{"compound": "interstitial H in amorphous InGaZnO4 (cooled at 3 K/ps)", "system": "charge +1, as a hydroxyl whose O is bonded to Zn at 1.94 Å, In at 2.11 Å, with the next O 1.7 Å from H", "method": "r2SCAN", "remark": "a learned potential made the glass; this method's wavenumbers just missed their lab check", "harmonic O-H stretch wavenumber [cm-1]": 3201, "O-H bond length [Å]": 0.990, "Bader charge of H [e]": 0.63}
{"compound": "interstitial H in amorphous In-Ga-Zn oxide (In:Ga:Zn = 2:1:3)", "system": "charge +1, as a hydroxyl whose O is bonded to Zn at 2.01 Å, Zn at 2.02 Å, Zn at 2.04 Å, with the next O 1.95 Å from H", "method": "r2SCAN", "remark": "a learned potential made the glass; this method's wavenumbers just missed their lab check", "harmonic O-H stretch wavenumber [cm-1]": 3458, "O-H bond length [Å]": 0.979, "Bader charge of H [e]": 0.61}
{"compound": "H_i in a-In-Ga-O (In:Ga = 1:2)", "system": "charge +1, as a hydroxyl whose O is bonded to Ga at 1.85 Å, In at 2.34 Å, In at 2.49 Å, with the next O 1.65 Å from H", "method": "r2SCAN", "remark": "a learned potential made the glass; this method's wavenumbers just missed their lab check", "harmonic O-H stretch wavenumber [cm-1]": 2830, "O-H bond length [Å]": 1.012, "Bader charge of H [e]": 0.65}
{"compound": "interstitial hydrogen in amorphous indium gallium zinc oxide (In:Ga:Zn = 2:2:1)", "system": "charge +1, as a hydroxyl whose O is bonded to Ga at 2.08 Å, In at 2.23 Å, In at 2.33 Å, with the next O 2.33 Å from H", "method": "r2SCAN", "remark": "a learned potential made the glass; this method's wavenumbers just missed their lab check", "harmonic O-H stretch wavenumber [cm-1]": 3606, "O-H bond length [Å]": 0.973, "Bader charge of H [e]": 0.62}
{"compound": "interstitial hydrogen in amorphous indium gallium zinc oxide (In:Ga:Zn = 2:1:2)", "system": "charge -1, as a hydroxyl whose O is bonded to Zn at 1.96 Å, Zn at 2.28 Å, In at 2.53 Å, with the next O 2.36 Å from H", "method": "r2SCAN", "remark": "a learned potential made the glass; this method's wavenumbers just missed their lab check", "harmonic O-H stretch wavenumber [cm-1]": 3643, "O-H bond length [Å]": 0.968, "Bader charge of H [e]": 0.52}
{"compound": "interstitial hydrogen in amorphous indium gallium zinc oxide (In:Ga:Zn = 3:2:1)", "system": "charge -1, as a hydroxyl whose O is bonded to Ga at 1.82 Å, In at 2.20 Å, with the next O 1.95 Å from H", "method": "r2SCAN", "remark": "a learned potential made the glass; this method's wavenumbers just missed their lab check", "harmonic O-H stretch wavenumber [cm-1]": 3456, "O-H bond length [Å]": 0.979, "Bader charge of H [e]": 0.62}
{"compound": "interstitial H in amorphous Ga-Zn oxide (Ga:Zn = 1:1)", "system": "charge +1, as a hydroxyl whose O is bonded to Ga at 1.88 Å, Zn at 2.07 Å, Zn at 2.27 Å, with the next O 1.71 Å from H", "method": "r2SCAN", "remark": "a learned potential made the glass; this method's wavenumbers just missed their lab check", "harmonic O-H stretch wavenumber [cm-1]": 3042, "O-H bond length [Å]": 1.001, "Bader charge of H [e]": 0.61}
{"compound": "interstitial hydrogen in amorphous indium gallium zinc oxide (In:Ga:Zn = 1:4:1)", "system": "charge -1, as a hydroxyl whose O is bonded to Zn at 2.09 Å, In at 2.13 Å, Zn at 2.22 Å, with the next O 1.43 Å from H", "method": "r2SCAN", "remark": "a learned potential made the glass; this method's wavenumbers just missed their lab check", "harmonic O-H stretch wavenumber [cm-1]": 2266, "O-H bond length [Å]": 1.041, "Bader charge of H [e]": 0.63}
{"compound": "interstitial hydrogen in amorphous indium gallium zinc oxide (In:Ga:Zn = 4:2:3)", "system": "charge +1, as a hydroxyl whose O is bonded to Zn at 2.09 Å, In at 2.18 Å, In at 2.34 Å, with the next O 1.71 Å from H", "method": "r2SCAN", "remark": "a learned potential made the glass; this method's wavenumbers just missed their lab check", "harmonic O-H stretch wavenumber [cm-1]": 3140, "O-H bond length [Å]": 0.994, "Bader charge of H [e]": 0.61}
{"compound": "interstitial H in amorphous In-Ga-Zn oxide (In:Ga:Zn = 3:1:1)", "system": "charge +1, as a hydroxyl whose O is bonded to In at 2.18 Å, In at 2.23 Å, In at 2.32 Å, with the next O 1.75 Å from H", "method": "r2SCAN", "remark": "a learned potential made the glass; this method's wavenumbers just missed their lab check", "harmonic O-H stretch wavenumber [cm-1]": 3079, "O-H bond length [Å]": 0.998, "Bader charge of H [e]": 0.62}
{"compound": "interstitial hydrogen in amorphous indium gallium zinc oxide (In:Ga:Zn = 3:1:2)", "system": "charge -1, as a hydroxyl whose O is bonded to Zn at 2.00 Å, In at 2.10 Å, Zn at 2.47 Å, with the next O 1.82 Å from H", "method": "r2SCAN", "remark": "a learned potential made the glass; this method's wavenumbers just missed their lab check", "harmonic O-H stretch wavenumber [cm-1]": 3438, "O-H bond length [Å]": 0.978, "Bader charge of H [e]": 0.60}
{"compound": "H_i in a-In-Zn-O (In:Zn = 5:1)", "system": "charge +1, as a hydroxyl whose O is bonded to Zn at 2.06 Å, In at 2.23 Å, In at 2.28 Å, with the next O 1.85 Å from H", "method": "r2SCAN", "remark": "a learned potential made the glass; this method's wavenumbers just missed their lab check", "harmonic O-H stretch wavenumber [cm-1]": 3432, "O-H bond length [Å]": 0.982, "Bader charge of H [e]": 0.60}